When BaGe3O4 (space group P-62c) is calculated with HSE06 hybrid DFT, the energy of formation is -1.68 eV/atom.
We ran r²SCAN+rVV10 on the (100) surface plane of CrTaO4 (space group I41md) and found that its surface energy is 1.39 J/m2.
We ran r2SCAN meta-GGA on BiU2ON (space group I-4m2) and found that its ratio of the second-greatest to the greatest of the three principal plasma energies is 1, its share of sunlight that a flat surface absorbs is 57 %, its transmittance of daylight through a film 200 nm thick is 0.00 %, its plasmonic quality −ε1/ε2 at 555 nm is 0.00, its reflectance at 555 nm is 39 % and its contrast of the reflectance between polarisations at 555 nm is 6 points.
We ran Meep, on r²SCAN with the gap of HSE06 on Sc7Cl12 (space group R-3) and found that its wire-grid extinction ratio at 248 nm is 3.8 dB and its wire-grid transmittance at 248 nm is 75 %.
We ran r²SCAN+rVV10 on KSnO2 (space group P-1) and found that its lattice thermal conductivity along a at 300 K by the Boltzmann equation in r2SCAN is 4.21 W/(m K), its lattice thermal conductivity along b at 300 K by the Boltzmann equation in r2SCAN is 1.60 W/(m K), its lattice thermal conductivity along c at 300 K by the Boltzmann equation in r2SCAN is 2.13 W/(m K), its free path beyond which half of the heat is carried at 300 K by the Boltzmann equation in r2SCAN is 23.9 nm, its mean lattice thermal conductivity with one isotope of each element at 300 K by the Boltzmann equation in r2SCAN is 2.40 W/(m K) and its share of the heat-carrying phonons' scattering that is by four-phonon collisions at 300 K by the Boltzmann equation in r2SCAN is 5.8 %.
When Pb3(BO3)2 (space group C2/m) is calculated with HSE06 hybrid DFT, the theoretical least direct gap is 3.95 eV.
When AgIn2AsTe2 (space group I-4m2) is calculated with r²SCAN+rVV10, the lattice thermal conductivity along a at 300 K by the Boltzmann equation in r2SCAN is 2.31 W/(m K), the lattice thermal conductivity along b at 300 K by the Boltzmann equation in r2SCAN is 2.31 W/(m K), the lattice thermal conductivity along c at 300 K by the Boltzmann equation in r2SCAN is 1.28 W/(m K), the free path beyond which half of the heat is carried at 300 K by the Boltzmann equation in r2SCAN is 19.4 nm, the mean lattice thermal conductivity with one isotope of each element at 300 K by the Boltzmann equation in r2SCAN is 1.97 W/(m K) and the share of the heat-carrying phonons' scattering that is by four-phonon collisions at 300 K by the Boltzmann equation in r2SCAN is 29.0 %.
When Ca2NdTaO6 (space group Pc) is calculated with HSE06 hybrid DFT, the density is 6.20 g/cm³ and the energy above competing phases is -9 meV/atom.
When Ca3CdTe4 (space group P-43m) is calculated with r²SCAN+rVV10, the net moment is 0.00 μB/atom.
Experimentally, BaWO4 (I41/a) has a refractive index of 1.84 (tetragonal, at 1064 nm). When scheelite-type BaWO4 is calculated with HSE06, of the electrons alone, at long wavelengths, the birefringence is 0.002 and the refractive index is 1.769.
We ran Boltzmann equation in r²SCAN, with O's mass set to 26 on Li2Cd5O5 (space group Amm2) (temperature: 300, mass of: O, mass: 26.0) (remark: without scattering by electrons; metallic, and in good metals electrons carry most of the heat; the lattice part leaves out scattering by electrons, so may be too high) and found that its mean lattice thermal conductivity at 300 K by the Boltzmann equation in r2SCAN, with one element's mass changed is 3.21 W/(m K), its lattice thermal conductivity in its best direction at 300 K by the Boltzmann equation in r2SCAN, with one element's mass changed is 4.21 W/(m K), its lattice thermal conductivity in its worst direction at 300 K by the Boltzmann equation in r2SCAN, with one element's mass changed is 1.59 W/(m K), its ratio of the best direction's lattice thermal conductivity to the worst's at 300 K by the Boltzmann equation in r2SCAN, with one element's mass changed is 2.65, its mean lattice thermal conductivity with one isotope of each element at 300 K by the Boltzmann equation in r2SCAN, with one element's mass changed is 3.24 W/(m K) and its lattice thermal conductivity along a at 300 K by the Boltzmann equation in r2SCAN, with one element's mass changed is 4.21 W/(m K).
We ran r²SCAN+rVV10 on K2Se5 (space group P212121) and found that its shear modulus is 9 GPa and its Young's modulus is 22 GPa.